We ran CCSD(T)//ωB97X-D3(BJ) on SiFCl2Br → SiFCl2 + Br (gas phase) (remark: not checked against measurements) and found that its BDE at 0 K is 4.04 eV.
When V(O)H → VH + O (gas phase) is calculated with B2GP-PLYP-D3(BJ)//ωB97X-D3(BJ) (remark: not checked against measurements), the BDE at 0 K is 6.54 eV.
We ran CCSD(T)//ωB97X-D3(BJ) on the reaction BH(NH2)2(g) → BH(NH2)(g) + NH2(g) (remark: not checked against measurements) and found that its BDE at 0 K is 5.47 eV.
We ran B2GP-PLYP-D3(BJ)//ωB97X-D3(BJ) on the reaction Co(SiCl3)(CO)(g) → Co(CO)(g) + SiCl3(g) (remark: not checked against measurements) and found that its BDE at 0 K is 3.22 eV.
When the gas-phase dissociation IMe → C4H5N2 (SMILES C[N+]1=[C-][N]C=C1) + CH3 (parent molecule: 1,3-dimethylimidazol-2-ylidene) is calculated with ωB97M-V//ωB97X-D3(BJ) (remark: not checked against measurements), the BDE at 0 K is 3.33 eV.
We ran B2GP-PLYP-D3(BJ)//ωB97X-D3(BJ) on the gas-phase dissociation NiCl2(NCMe) → NiCl(NCMe) + Cl (NCMe: acetonitrile) (remark: not checked against measurements) and found that its BDE at 0 K is 2.39 eV.
We ran CCSD(T)//ωB97X-D3(BJ) on NbOBr → NbO + Br (gas phase) (remark: not checked against measurements; some of this molecule's thresholds have a large triples correction) and found that its BDE at 0 K is 3.82 eV.
We ran CCSD(T)//ωB97X-D3(BJ) on the gas-phase dissociation AlMe(OSiMe3) → Al(OSiMe3) + CH3 (remark: not checked against measurements) and found that its BDE at 0 K is 1.34 eV.
We ran r2SCAN-D4//ωB97X-D3(BJ) on the gas-phase dissociation SiF3(OSiMe3) → SiF3 + OSiMe3 (remark: not checked against measurements) and found that its BDE at 0 K is 5.96 eV.
We ran r2SCAN-D4//ωB97X-D3(BJ) on the gas-phase dissociation ZnMe(NSi2H6) → ZnMe + NSi2H6 (remark: not checked against measurements) and found that its BDE at 0 K is 3.87 eV.
We ran ωB97M-V//ωB97X-D3(BJ) on ClNO → NO + Cl (gas phase) (remark: not checked against measurements) and found that its BDE at 0 K is 1.54 eV.
We ran CCSD(T)//ωB97X-D3(BJ) on the gas-phase dissociation AlHEt → AlEt + H (remark: not checked against measurements) and found that its BDE at 0 K is 1.97 eV.
When CH2FBr → CH2F + Br (gas phase) is calculated with PBE0-D3(BJ)//ωB97X-D3(BJ) (remark: not checked against measurements), the BDE at 0 K is 2.91 eV.
We ran PBE0-D3(BJ)//ωB97X-D3(BJ) on the reaction RuO(OH)(g) → RuO(g) + OH(g) (remark: not checked against measurements; a ground state's spin is unsure) and found that its BDE at 0 K is 3.54 eV.
When the gas-phase dissociation HfF4(NCMe) → HfF3(NCMe) + F (NCMe: acetonitrile) is calculated with ωB97M-V//ωB97X-D3(BJ) (remark: not checked against measurements), the BDE at 0 K is 6.59 eV.
We ran r2SCAN-D4//ωB97X-D3(BJ) on the gas-phase dissociation SiH2(NHtBu)2 → SiH(NHtBu)2 + H (remark: not checked against measurements) and found that its BDE at 0 K is 3.75 eV.
We ran r2SCAN-D4//ωB97X-D3(BJ) on the gas-phase dissociation Hf(MeCp)(NMe2)3 → Hf(NMe2)3 + MeCp (remark: not checked against measurements) and found that its BDE at 0 K is 4.04 eV.
When the gas-phase dissociation InEtCl2 → InEtCl + Cl is calculated with B2GP-PLYP-D3(BJ)//ωB97X-D3(BJ) (remark: not checked against measurements), the BDE at 0 K is 3.83 eV.
We ran PBE0-D3(BJ)//ωB97X-D3(BJ) on the gas-phase dissociation SnHF → SnH + F (remark: not checked against measurements) and found that its BDE at 0 K is 4.80 eV.
We ran r2SCAN-D4//ωB97X-D3(BJ) on HCOCl → HCO + Cl (gas phase) (remark: not checked against measurements) and found that its BDE at 0 K is 3.58 eV.
When the gas-phase dissociation TaCl(NMe2) → Ta(NMe2) + Cl is calculated with CCSD(T)//ωB97X-D3(BJ) (remark: not checked against measurements; a ground state's spin is unsure), the BDE at 0 K is 5.01 eV.
We ran ωB97M-V//ωB97X-D3(BJ) on the reaction BCl2(AsH3)(g) → BCl2(g) + AsH3(g) (remark: not checked against measurements) and found that its BDE at 0 K is 0.38 eV.
We ran r2SCAN-D4//ωB97X-D3(BJ) on the gas-phase dissociation n-C4H10 → CH3CHCH2CH3 + H (parent molecule: butane) (remark: not checked against measurements) and found that its BDE at 0 K is 3.90 eV.
We ran PBE0-D3(BJ)//ωB97X-D3(BJ) on the reaction InCl(OH)2(g) → InCl(OH)(g) + OH(g) (remark: not checked against measurements) and found that its BDE at 0 K is 3.34 eV.
We ran PBE0-D3(BJ)//ωB97X-D3(BJ) on the gas-phase dissociation RuCp(dmpd) → RuCp + dmpd (dmpd: 2,4-dimethylpentadienyl) (remark: not checked against measurements) and found that its BDE at 0 K is 5.05 eV.
We ran CCSD(T)//ωB97X-D3(BJ) on the gas-phase dissociation Nb(NtBu)H → NbH + NtBu (remark: not checked against measurements; some of this molecule's thresholds have a large triples correction) and found that its BDE at 0 K is 5.69 eV.
We ran B2GP-PLYP-D3(BJ)//ωB97X-D3(BJ) on the gas-phase dissociation Ti(NH2)(NMe2)2 → Ti(NH2)(NMe2) + NMe2 (remark: not checked against measurements; a structure keeps a stray imaginary mode) and found that its BDE at 0 K is 3.65 eV.
We ran B2GP-PLYP-D3(BJ)//ωB97X-D3(BJ) on the reaction Ni(N2)(g) → Ni(g) + N2(g) (remark: not checked against measurements) and found that its BDE at 0 K is 1.47 eV.
When the gas-phase dissociation SiFClBrI → SiClBrI + F is calculated with B2GP-PLYP-D3(BJ)//ωB97X-D3(BJ) (remark: not checked against measurements), the BDE at 0 K is 6.29 eV.
When WO2Br → WO2 + Br (gas phase) is calculated with CCSD(T)//ωB97X-D3(BJ) (remark: not checked against measurements; some of this molecule's thresholds have a large triples correction), the BDE at 0 K is 4.12 eV.
We ran CCSD(T)//ωB97X-D3(BJ) on the gas-phase dissociation TiEt → Ti + C2H5 (remark: not checked against measurements; a ground state's spin is unsure) and found that its BDE at 0 K is 1.76 eV.
When the gas-phase dissociation MoCl3(NEt2) → MoCl2(NEt2) + Cl is calculated with ωB97M-V//ωB97X-D3(BJ) (remark: not checked against measurements), the BDE at 0 K is 3.36 eV.